Formula & Space group & Theory & Remark & Lowest zone-center optical phonon frequency (negative if imaginary) [cm-1] \\
\hline
rhombohedral C2 Ge3 Si3 Sn2 & R3m, rhombohedral & SevenNet-l3i5 (machine-learned potential) & doubtful: it relaxed to a cell whose proportions differ from the given one's by over 8% & 32.65 \\
tetragonal Li1 Sb1 Te2 & P-42_1m, tetragonal & DFT-PBEsol & - & -26.14 \\
monoclinic La3 Lu1 O6 & Cm, monoclinic & DFT (LDA) & - & 73.16 \\
In4P3As & Cm & DFT-PBEsol & - & 44.68 \\
HfZr2Ni3Al3 & Amm2 & SevenNet-l3i5 (machine-learned potential) & - & 90.80 \\
orthorhombic As2 Ga1 In2 P1 & Imm2, orthorhombic & DFT-PBEsol & - & 48.33 \\
trigonal In1 N3 Sc1 Y1 & P3m1, trigonal & DFT-PBE & - & 98.10 \\
tetragonal Bi1 I2 La1 O2 & P4mm, tetragonal & PBE+D3(BJ) & - & 37.73 \\
Ti8CN3 & Cmmm & PET-OMat-S (machine-learned potential) & - & 161.5 \\
InGaAlP3 & Imm2 & PET-OMat-S (machine-learned potential) & - & 75.29 \\
BiSbSe2Te & R-3m & SevenNet-0+D3(BJ) (machine-learned potential) & - & 17.21 \\
rhombohedral Ge2 Pb1 Si1 & R3m, rhombohedral & PET-MAD-S 1.6 (machine-learned potential) & - & 48.35 \\